Formula & Symmetry & System & Functional & Result \\
\hline
CaAg2GeS3Se & P21 & - & PBEsol & ΔHf -0.7 eV per atom \\
TiMoSe₂Te₂ & P3m1, No. 156 & (0001) in-plane biaxial strain of +2.4%, no out-of-plane cell relaxation & r²SCAN+rVV10 & ⟨dNN⟩ 2.641 Å; minimum distance from Se to its nearest neighbors 2.556 Å; d_max from Se to its first coordination shell 2.591 Å \\
KAsSn₂O₆ & Amm2, No. 38 & at 6 GPa & WC & calculated direct band gap 2.587 eV \\
Ti3VCrN5 & R3m & - & MACE-MPA-0 (machine-learned potential) & ΔHf -1.4 eV per atom \\